Computed values

## Hf2TiNbGe2 (P-4m2)
r2SCAN meta-GGA results
bulk resistivity at room temperature: 29 μΩ·cm

## CuMg₃Zn₂ (#38)
SOGGA results
cell volume per atom: 17 Å^3/atom